{"compound": "MoAs2", "space_group": "C2/m", "system": "(100) surface plane, film thickness 3.9 Å", "method": "GGA-PBEsol", "work function Φ [eV]": 4.52}
{"compound": "NbCoPb", "space_group": "F-43m", "method": "GGA-PBE", "theoretical energy gap [eV]": 0.96}
{"compound": "In4AsP3", "space_group": "P-43m", "method": "PET-MAD-S 1.6 (machine-learned potential)", "maximum phonon frequency at Γ (simulation cell) [cm^-1]": 304.8, "mixing energy relative to InP and InAs in the F-43m structure [meV atom⁻¹]": 2.507}
{"compound": "Zr2TiN3", "space_group": "P-3m1", "system": "(10-10) surface plane, film thickness 8.2 Å", "method": "GGA-PBEsol", "D(E) averaged from about 0.2 eV below to about 0.2 eV above EF [states/eV per atom]": 0.561}
{"compound": "In3Se2S", "space_group": "Cm", "system": "two-dimensional structure, 1 layer thick", "method": "PBE+D3(BJ)", "EA [eV]": 4.37}
{"compound": "β-Li3PO4", "space_group": "Pmn21", "method": "PBE+U", "effective mass of electrons [mₑ]": 0.61}
{"compound": "Ti2WSi6", "space_group": "C222", "system": "(001) surface plane, film thickness 6.5 Å", "method": "GGA-PBEsol", "theoretical energy gap [eV]": 0.00}
{"compound": "HgTiN2", "space_group": "P3m1", "method": "AM05", "single-crystal elastic constant C33 [GPa]": 253.9, "single-crystal elastic constant C44 [GPa]": 17.52, "Poisson's ratio from the Hill-averaged bulk and shear moduli": 0.395, "vL (polycrystal) [km s⁻¹]": 4.665, "aggregate shear-wave velocity VS [km s⁻¹]": 1.941, "θD from elastic constants [K]": 270.3}
{"compound": "RuCo2", "space_group": "P-3m1", "system": "(0001) surface, 6.2 Å film", "method": "vdW-DF-C09", "work function Φ [eV]": 4.95}
{"compound": "ZnCdS2", "space_group": "P-4m2", "method": "GGA-PBEsol", "B0 [GPa]": 70}
{"compound": "HfMoO5", "space_group": "Cm", "system": "(010) surface plane, film thickness 9.6 Å", "method": "GGA-PBEsol", "EA [eV]": 5.49}
{"compound": "In2Ga3As3Sb2", "space_group": "R3m", "system": "S incorporated on the As sublattice (site 1 of 3), doped with 16.7% sulfur", "method": "DFT-LDA", "cell length a [angstrom]": 4.238, "cell parameter along the c axis [angstrom]": 51.36, "average nearest-neighbor distance at the 4-coordinate dopant site [angstrom]": 2.505, "atomic volume change ΔΩ/Ω0 [%]": 0.238}
{"compound": "ScGa2Al3N6", "space_group": "C2/m", "system": "(010) surface plane, film thickness 8.9 Å", "method": "GGA-PBE", "theoretical energy gap [eV]": 0.23}
{"compound": "HfZrGe2O8", "space_group": "C222", "method": "SevenNet-0 (machine-learned potential)", "B0 [GPa]": 166}
{"compound": "VNbCN", "space_group": "P3m1", "system": "(11-20) surface plane, film thickness 7.2 Å", "method": "GGA-PBE", "remark": "doubtful: it includes the strain energy of another functional's geometry", "E_surf [J m⁻²]": 2.77}
{"compound": "GaS", "space_group": "P-6m2", "system": "two-dimensional structure, 3L", "method": "PET-MAD-S 1.6+D3(BJ) (machine-learned potential)", "cleavage energy Ecl [J m⁻²]": 0.31}
{"compound": "ZrCuInBi", "space_group": "P4/nmm", "system": "(100) surface, 6.3 Å film", "method": "WC", "remark": "doubtful: it includes the strain energy of another functional's geometry", "E_surf [J m⁻²]": 1.13}
{"compound": "YBiO2Cl2", "system": "two-dimensional structure", "method": "GGA-PBEsol", "EA [eV]": 3.21}
{"compound": "NiPS3", "space_group": "C2/m", "system": "two-dimensional structure, 2L", "method": "PBE+D3(BJ)", "remark": "not the ground state", "cleavage energy Ecl [J m⁻²]": 0.39}
{"compound": "InB2PAs2", "space_group": "P3m1", "system": "Zn incorporated on the B sublattice (next to 4 As), site fraction 1/8", "method": "r²SCAN", "cell length a [angstrom]": 3.659, "cell parameter along the c axis [angstrom]": 9.283, "average nearest-neighbor distance at the 4-coordinate dopant site [angstrom]": 2.340, "atomic volume change ΔΩ/Ω0 [%]": 3.379}
{"compound": "rammelsbergite (NiAs2)", "system": "(100) surface plane, film thickness 4.7 Å", "method": "GGA-PBE", "remark": "doubtful: it includes the strain energy of another functional's geometry", "E_surf [J m⁻²]": 1.31}
{"compound": "Si3Ge5", "space_group": "P-43m", "method": "r²SCAN", "G_VRH [GPa]": 61.60, "Young's modulus E in the Hill approximation [GPa]": 147.7, "Poisson's ratio from the Hill-averaged bulk and shear moduli": 0.199, "empirical Vickers hardness estimate [GPa]": 9.301, "vL (polycrystal) [km s⁻¹]": 6.183, "aggregate shear-wave velocity VS [km s⁻¹]": 3.790}
{"compound": "Rh", "system": "(111) film, about 11 Å thick, with Au for the outermost Rh", "method": "r²SCAN", "work function Φ [eV]": 5.15}
{"compound": "Si4H", "system": "two-dimensional structure, outermost H replaced by Cl", "method": "GGA-PBE", "EA [eV]": 4.86}